DFT results

CsHg$_{2}$Cl$_{5}$ (P2$_{1}$/m) was studied in r2SCAN+rVV10, where its pressure dependence of the mean index of refraction d⟨n⟩/dP equals 47.03 10⁻³ per GPa, its maximum stress-optic constant C equals 59.2 per TPa, its largest longitudinal-mode acousto-optic figure of merit equals 141.61 10⁻¹⁵ s³/kg and its max. Brillouin FOM (n⁷p²/ρv) equals 899.7 10⁻⁹ m² s/kg.

SrPtH$_{4}$ (C2/c) was studied in r2SCAN+rVV10, where its pressure dependence of the mean index of refraction d⟨n⟩/dP equals 21.39 10⁻³ per GPa, its maximum stress-optic constant C equals 19.06 per TPa, its largest longitudinal-mode acousto-optic figure of merit equals 53.50 10⁻¹⁵ s³/kg and its max. Brillouin FOM (n⁷p²/ρv) equals 634 10⁻⁹ m² s/kg.

ordered CaSn$_{0.5}$Si$_{0.5}$O$_{2}$Br (P$\bar{1}$) was studied in r2SCAN+rVV10, where its pressure dependence of the mean index of refraction d⟨n⟩/dP equals 21.60 10⁻³ per GPa, its maximum stress-optic constant C equals 30.8 per TPa, its largest longitudinal-mode acousto-optic figure of merit equals 23.22 10⁻¹⁵ s³/kg and its max. Brillouin FOM (n⁷p²/ρv) equals 412 10⁻⁹ m² s/kg.

CaLu$_{2}$O$_{4}$ (Pnma) was studied in r2SCAN, where its pressure dependence of the mean index of refraction d⟨n⟩/dP equals 2.94 10⁻³ per GPa, its maximum stress-optic constant C equals 1.96 per TPa, its largest longitudinal-mode acousto-optic figure of merit equals 1.22 10⁻¹⁵ s³/kg and its max. Brillouin FOM (n⁷p²/ρv) equals 40.7 10⁻⁹ m² s/kg.

Within r2SCAN+rVV10, ZnCN$_{2}$ (I$\bar{4}$m2) is found to have a pressure dependence of the mean index of refraction d⟨n⟩/dP of 4.85 10⁻³ per GPa, a maximum stress-optic constant C of 64.9 per TPa, a largest longitudinal-mode acousto-optic figure of merit of 3.15 10⁻¹⁵ s³/kg and a max. Brillouin FOM (n⁷p²/ρv) of 237.6 10⁻⁹ m² s/kg.